Calculated properties

- WSO6 in P4mm: revTPSS (remark: doubtful) hole mass (harmonic mean over directions) 1.447 m_e
- monoclinic Na3F2Cl in C2/m: DFT (PBE) (remark: doubtful) hole mass (harmonic mean over directions) 4.809 m_e
- monoclinic Mg2GeO2Se2 in Cm, -1.5% uniaxial deformation along [010]: DFT (PBEsol) hole mass (harmonic mean over directions) 1.266 m_e, energy relative to the unstrained cell 1.317 meV/atom, uniaxial stress, positive in tension -1.289 GPa
- monoclinic Bi4S3Te3 in P2/m: r2SCAN+D3(BJ) hole mass (harmonic mean over directions) 0.227 m_e
- monoclinic BiSbSe3 in Cm: r2SCAN+D3(BJ) hole mass (harmonic mean over directions) 0.359 m_e
- Ti3N2O3 in Cmc21, +1.6% biaxial strain in the (001) plane: SCAN hole mass (harmonic mean over directions) 1.663 m_e
- monoclinic B4N3P in Cm, (001)-plane biaxial strain: +0.75%: DFT (PBE) hole mass (harmonic mean over directions) 0.372 m_e, energy relative to the unstrained cell 1.649 meV/atom, mean in-plane stress, positive in tension 4.695 GPa
- tetragonal MgZn4O5 in I-4m2: SCAN hole mass (harmonic mean over directions) 0.745 m_e
- tetragonal K3VO4 in I-42m: r2SCAN+SOC (remark: doubtful) hole mass (harmonic mean over directions) 5.616 m_e
- monoclinic SnSiSe4 in C2, (010)-plane biaxial strain: -1.5%: DFT (PBE) (remark: doubtful) hole mass (harmonic mean over directions) 1.095 m_e
- Rb3Na2Br5 in I4/mmm: r2SCAN meta-GGA hole mass (harmonic mean over directions) 1.724 m_e
- Pb2ZrHfO6 in Pmm2: r2SCAN meta-GGA (remark: doubtful) hole mass (harmonic mean over directions) 0.606 m_e
- orthorhombic WMo3Te8 in Imm2, +0.75% uniaxial deformation along [001]: rVV10 hole mass (harmonic mean over directions) 1.401 m_e, energy relative to the unstrained cell 0.486 meV/atom, uniaxial stress, positive in tension 0.775 GPa
- defect chalcopyrite CdGa2Se4, -3% (001) biaxial strain, out-of-plane dimension fixed: rSCAN hole mass (harmonic mean over directions) 0.320 m_e
- cubic Cs2AgYCl6 in Fm-3m, +4.5% uniaxial deformation along [001]: DFT (PBEsol) hole mass (harmonic mean over directions) 0.796 m_e, energy relative to the unstrained cell 4.448 meV/atom, uniaxial stress, positive in tension 1.054 GPa
- rhombohedral TiSi4C5 in R3m, (0001)-plane biaxial strain: -1%: GFN1-xTB (tight binding) hole mass (harmonic mean over directions) 1.274 m_e, energy relative to the unstrained cell 3.191 meV/atom, mean in-plane stress, positive in tension -4.593 GPa